Computed values

## Co2NiGe2 (R3m, rhombohedral)
DFT (PBEsol) results
ΔH_f: -0.2 eV per atom